{"compound": "rutile-type iridium oxide", "system": "averaged over orientations, single crystal with fully diffuse surfaces", "method": "PBEsol + a Boltzmann size-effect model", "remark": "not checked against measurements; its bulk resistivity comes from a calculation that missed its lab check", "resistivity at 295 K for a film thickness of 5 nm [micro-ohm cm]": 19.5, "resistivity at 295 K for a film thickness of 10 nm [micro-ohm cm]": 14.1, "resistivity at 295 K for a film thickness of 20 nm [micro-ohm cm]": 11.2, "resistivity at 295 K for a film thickness of 50 nm [micro-ohm cm]": 9.31}
{"compound": "Ru(0001), with a quarter layer of O in hcp hollows (2×2)", "system": "C atom (bonded to 3 H and C) of intact adsorbed BuOH, coverage 0.99 per nm²", "method": "r2SCAN ΔSCF on r2SCAN+rVV10 geometries", "remark": "not checked against measurements; the hole is probably overscreened in this small cell", "core-level C 1s binding-energy shift (relative to C bonded to 3 H and C in gaseous BuOH, after adding the adsorbate-free surface's work function) [eV]": -0.74, "final-state (screening) part of the C 1s shift (relative to C bonded to 3 H and C in gaseous BuOH, after adding the adsorbate-free surface's work function) [eV]": -1.56}
{"compound": "a-SiBCN (8 at.% H, Si28B24N54C8H10 supercell)", "system": "one CH4 molecule, at one cell's bottleneck, in a ring of 3 Si, 4 B, 1 C and 6 N atoms, centred 1.37 Å from the nearest atom of the undisturbed glass, closest contact H to H 1.90 Å, at the transition state", "method": "r2SCAN+rVV10", "remark": "the glass is a bond-switching model; for the intact gas, which may also react with the glass", "13th highest harmonic normal-mode frequency of the gas species with the glass network fixed [1/cm]": 390, "14th highest harmonic normal-mode frequency of the gas species with the glass network fixed [1/cm]": 320}
{"compound": "oxygen vacancy near the a-HfO2/a-Al2O3 interface", "system": "1.9 Å into the amorphous Al2O3 from interface 2, at a site bonded to 3 Al + 1 Hf", "method": "hybrid DFT (HSE06)", "remark": "one site in one model; this method missed its lab check", "177Hf isotropic hyperfine interaction at the main spin-bearing atom, charge state +1 [MHz]": 134.2}
{"compound": "interstitially incorporated H2 molecule in amorphous gallium-zinc oxide (Ga:Zn molar ratio of 2:1)", "system": "mean over sites beside voids", "method": "hybrid DFT (HSE06)", "remark": "a learned potential made the glass; not checked against measurements", "lowest single-hop diffusion barrier for H2 (q = 0) [eV]": 0.80, "barrier height of the easiest single hop taking H2 to one H on metal and an OH group, charge state 0 [eV]": 0.79}
{"compound": "wet-etch step in which aqueous OH⁻ breaks the In-O bond of the In2O3 cluster model In(OH)F(H2O)-OIn(OH)2(H2O)", "system": "3 further explicit waters, etchant at 1 mol/L, hydrolysis", "method": "LC-ωPBE-D3(BJ)/SMD//B3LYP-D4", "remark": "this method missed its lab check; the change with temperature is unreliable; the metal has fewer neighbors than in many solids, so may react far more easily than its film; the metal may hold too few waters; ωB97M-V's barriers on metals are below measured ones; forms with a further bridge, which can be much lower, were left out", "log10 of the Eyring rate constant per bond (s⁻¹) at 80 °C and 1 M etchant": 7.8}
{"compound": "Ni2B", "space_group": "I4/mcm", "method": "r2SCAN+rVV10//rev-vdW-DF2", "remark": "not checked against measurements", "Gibbs formation energy at 200 °C, harmonic phonons [eV atom⁻¹]": -0.315, "Gibbs formation energy at 300 °C, harmonic phonons [eV atom⁻¹]": -0.318, "Gibbs formation energy at 400 °C, harmonic phonons [eV atom⁻¹]": -0.321}
{"compound": "reaction Mo(N(CH3)2)2(NH3)* → Mo(N(CH3)2)2(NH2)* + H* on Mo/N-terminated β-Mo2N(001)", "method": "rev-vdW-DF2", "remark": "this method missed its lab check; the barrier may be too low, as DFT didn't follow the whole path", "activation barrier relative to the adsorbed reactant [eV]": 0.80}
{"compound": "am-Ga2O3", "system": "O atom (bonded to 3 Ga at 1.85 to 1.96 Å), defect-free, quenched sample 4", "method": "HSE06 on r2SCAN geometries", "remark": "such values missed their lab check; a learned potential made the glass", "C_Q(¹⁷O) [MHz]": 6.05}
{"compound": "amorphous TiO2 with 4.1 OH/nm²", "system": "reaction Ru(tmm)(CO)3 → Ru(tmm)(CO)2* + CO (Ru(tmm)(CO)3 = tricarbonyl(trimethylenemethane)ruthenium), 1.46 nm² cell, gas at 10 Pa", "method": "transition-state theory on HSE06-D3(BJ)//r2SCAN+rVV10", "remark": "r2SCAN+rVV10 missed its lab check on sticking probabilities; a lower path may exist; one patch of a glass that a learned potential made; with estimated vibrations", "log10 of the net rate per site in s⁻¹ at 150 °C, ignoring competing reactions": -11.0, "log10 of the net rate per site in s⁻¹ at 250 °C, ignoring competing reactions": -9.1, "log10 of the net rate per site in s⁻¹ at 350 °C, ignoring competing reactions": -7.8, "log10 of the net rate per site in s⁻¹ at 450 °C, ignoring competing reactions": -6.8}
{"compound": "amorphous HfOF2 (a-HfOF2)", "system": "reaction Hf(hfac)4* → Hf vacancy + Hf(hfac)4(g) at a top Hf atom (originally bonded to 6 F), 1.39 nm² cell", "method": "ωB97M-V//r2SCAN+rVV10", "remark": "not checked against measurements; a state may be metastable; crowded by its periodic images; one site of one small amorphous model", "ΔE_des of the etch product [eV]": 2.31}
{"compound": "L12 scandium trialuminide", "method": "DFT (r2SCAN)", "remark": "not checked against measurements", "resistivity–mean free path product, constant-λ approximation [×10⁻¹⁶ Ω m²]": 13.2}